Simulation summary

Calculations on Cl3 Li1 Ra1 [P4/mbm, no. 127] with r2SCAN, of the electrons alone, at long wavelengths yield a refractive index of 1.769 and a birefringence of 0.012. Calculations on Hg1 Li1 S1 [I4/mmm, no. 139] with r2SCAN, of the electrons alone yield a refractive index of 1.990. With r2SCAN, of the electrons alone, at long wavelengths, we obtain for Pr3Sc2Ga3O12 [Ia-3d] a refractive index of 2.000 and a birefringence of 0.000. With r2SCAN, of the electrons alone, at long wavelengths, we obtain for HfOF2 (hafnium oxydifluoride) [P3121, no. 152] a refractive index of 1.604 and a birefringence of 0.055. Calculations on K2CrO4 [Pnma] with r2SCAN, of the electrons alone, at long wavelengths yield a refractive index of 1.642 and a birefringence of 0.018. In the lab, it shows a refractive index of 1.7261 (tarapacaite, at 589 nm). With r2SCAN, of the electrons alone, at long wavelengths, we obtain for B1 Ba1 Nd1 O4 [P-62m, no. 189] a refractive index of 1.870 and a birefringence of 0.040. Calculations on As1 Cs2 F3 Zr1 [P3m1, no. 156] with r2SCAN, of the electrons alone, at long wavelengths yield a refractive index of 2.094 and a birefringence of 0.716. Calculations on Cl5 Cs1 Li4 [Pmc21, no. 26] with r2SCAN, of the electrons alone, at long wavelengths yield a refractive index of 1.576 and a birefringence of 0.007. With r2SCAN, of the electrons alone, at long wavelengths, we obtain for WOBr3 (tungsten oxytribromide) [C2/m, no. 12] a refractive index of 2.370 and a birefringence of 0.572. Calculations on ferroelectric lithium niobate [R3c, no. 161] with r2SCAN, of the electrons alone yield a refractive index of 2.214 and a birefringence of 0.058. In the lab, it shows a refractive index of 2.286 (trigonal, at 633 nm) and a size of the birefringence of 0.09 (single crystal, at 589 nm). With r2SCAN, of the electrons alone, at long wavelengths, we obtain for cubic magnesium hexafluorozirconate a refractive index of 1.399 and a birefringence of 0.000. Calculations on O5 Sc2 Zr1 [P-1, no. 2] with r2SCAN, of the electrons alone, at long wavelengths yield a refractive index of 2.128 and a birefringence of 0.032. With r2SCAN, of the electrons alone, at long wavelengths, we obtain for KIO3 (potassium iodate) [R3, no. 146] a refractive index of 1.807 and a birefringence of 0.120. In experiments on KIO3 (P1), the refractive index is 1.8317 (at 589 nm, middle principal value). Calculations on Nd8 O19 Se9 Ti8 [C2/m, no. 12] with r2SCAN, of the electrons alone, at long wavelengths yield a refractive index of 2.687 and a birefringence of 0.264. With r2SCAN, of the electrons alone, at long wavelengths, we obtain for Hf1 Mo4 Na4 O16 [I41/a, no. 88] a refractive index of 1.808 and a birefringence of 0.013. With r2SCAN, of the electrons alone, at long wavelengths, we obtain for Mg1 Na2 S4 Si1 [C2, no. 5] a refractive index of 1.931 and a birefringence of 0.025. With r2SCAN, of the electrons alone, at long wavelengths, we obtain for Cu1 Na2 S4 Sb1 [I-42m, no. 121] a refractive index of 2.652 and a birefringence of 0.663. Calculations on Al1 Cs2 F6 Li1 [Fm-3m, no. 225] with r2SCAN, of the electrons alone, at long wavelengths yield a refractive index of 1.500 and a birefringence of 0.000. With r2SCAN, of the electrons alone, we obtain for RaAg2S2 [P-3m1] a refractive index of 2.545 and a birefringence of 0.043. Calculations on NaMgF3 [Cmcm] with r2SCAN, of the electrons alone, at long wavelengths yield a refractive index of 1.385 and a birefringence of 0.009. Measurements on NaMgF3 (neighborite, Pnma) find a size of the birefringence of 0.003 (at 589 nm). Measurements on NaMgF3 (orthorhombic perovskite (neighborite), Pnma) find a refractive index of 1.364 (at 589 nm). With r2SCAN, of the electrons alone, at long wavelengths, we obtain for Hg1 Na1 O4 P1 [Cmcm, no. 63] a refractive index of 1.832 and a birefringence of 0.286. Calculations on ScTiTaO6 [P21/c] with r2SCAN, of the electrons alone, at long wavelengths yield a refractive index of 2.269 and a birefringence of 0.112. Calculations on Na2LiF3 [P-3m1] with PBEsol, of the electrons alone yield a refractive index of 1.398 and a birefringence of 0.001. Calculations on K1 O6 Te1 V1 [C2, no. 5] with r2SCAN, of the electrons alone, at long wavelengths yield a refractive index of 2.103 and a birefringence of 0.141.